Computed values

Calculations on K2Cu2ThS4 (space group C2/m) with r²SCAN yield an rms vibrational amplitude of potassium along a single axis at T = 0 K of 0.064 angstrom, an rms vibrational amplitude of copper along a single axis at T = 0 K of 0.055 angstrom, an rms vibrational amplitude of thorium along a single axis at T = 0 K of 0.031 angstrom and an rms vibrational amplitude of sulfur along a single axis at T = 0 K of 0.053 angstrom.
Calculations on Al2SrSe2S2 (space group Cccm, No. 66) with r2SCAN+rVV10 yield an rms vibrational amplitude of strontium along a single axis at T = 0 K of 0.047 angstrom, an rms vibrational amplitude of aluminum along a single axis at T = 0 K of 0.052 angstrom, an rms vibrational amplitude of selenium along a single axis at T = 0 K of 0.044 angstrom and an rms vibrational amplitude of sulfur along a single axis at T = 0 K of 0.054 angstrom.
Calculations on the potassium zinc phosphide K4ZnP2 (space group R-3m, No. 166) with r2SCAN+rVV10 yield an rms vibrational amplitude of potassium along a single axis at T = 0 K of 0.070 angstrom, an rms vibrational amplitude of zinc along a single axis at T = 0 K of 0.053 angstrom and an rms vibrational amplitude of phosphorus along a single axis at T = 0 K of 0.064 angstrom.
With r²SCAN, we obtain for the yttrium osmium silicide YOs2Si2 (space group I4/mmm, No. 139) an rms vibrational amplitude of yttrium along a single axis at T = 0 K of 0.039 angstrom, an rms vibrational amplitude of osmium along a single axis at T = 0 K of 0.027 angstrom and an rms vibrational amplitude of silicon along a single axis at T = 0 K of 0.043 angstrom.
Calculations on the barium calcium telluride BaCa5Te6 (space group C2/m, No. 12) with r2SCAN+rVV10 yield an rms vibrational amplitude of barium along a single axis at T = 0 K of 0.040 angstrom, an rms vibrational amplitude of calcium along a single axis at T = 0 K of 0.056 angstrom and an rms vibrational amplitude of tellurium along a single axis at T = 0 K of 0.041 angstrom.
With r²SCAN, we obtain for intermetallic Ca2Pd2In (space group C2/c, No. 15) an rms vibrational amplitude of calcium along a single axis at T = 0 K of 0.055 angstrom, an rms vibrational amplitude of palladium along a single axis at T = 0 K of 0.042 angstrom and an rms vibrational amplitude of indium along a single axis at T = 0 K of 0.040 angstrom.
Calculations on Ge2SeS (space group Pmc21, No. 26) with r2SCAN+rVV10 yield an rms vibrational amplitude of germanium along a single axis at T = 0 K of 0.049 angstrom, an rms vibrational amplitude of selenium along a single axis at T = 0 K of 0.045 angstrom and an rms vibrational amplitude of sulfur along a single axis at T = 0 K of 0.055 angstrom.
With r²SCAN, we obtain for Ca3Ga2Ge3O12 (space group Ia-3d) an rms vibrational amplitude of calcium along a single axis at T = 0 K of 0.046 angstrom, an rms vibrational amplitude of gallium along a single axis at T = 0 K of 0.036 angstrom, an rms vibrational amplitude of germanium along a single axis at T = 0 K of 0.033 angstrom and an rms vibrational amplitude of oxygen along a single axis at T = 0 K of 0.053 angstrom.
Calculations on the barium bismuth iron oxide Ba2BiFeO6 (space group Fm-3m, No. 225) with r2SCAN+U yield an rms vibrational amplitude of barium along a single axis at T = 0 K of 0.035 angstrom, an rms vibrational amplitude of bismuth along a single axis at T = 0 K of 0.025 angstrom, an rms vibrational amplitude of iron along a single axis at T = 0 K of 0.039 angstrom and an rms vibrational amplitude of oxygen along a single axis at T = 0 K of 0.063 angstrom.
Calculations on β-ZnB4O7 with r²SCAN yield an rms vibrational amplitude of zinc along a single axis at T = 0 K of 0.039 angstrom, an rms vibrational amplitude of boron along a single axis at T = 0 K of 0.048 angstrom and an rms vibrational amplitude of oxygen along a single axis at T = 0 K of 0.047 angstrom.
Calculations on BaFe3P3O12 (space group Imma, No. 74) with r2SCAN+U yield an rms vibrational amplitude of barium along a single axis at T = 0 K of 0.038 angstrom, an rms vibrational amplitude of iron along a single axis at T = 0 K of 0.042 angstrom, an rms vibrational amplitude of phosphorus along a single axis at T = 0 K of 0.039 angstrom and an rms vibrational amplitude of oxygen along a single axis at T = 0 K of 0.056 angstrom.
Calculations on o-MnYO3 with r2SCAN+U yield an rms vibrational amplitude of yttrium along a single axis at T = 0 K of 0.036 angstrom, an rms vibrational amplitude of manganese along a single axis at T = 0 K of 0.037 angstrom and an rms vibrational amplitude of oxygen along a single axis at T = 0 K of 0.055 angstrom.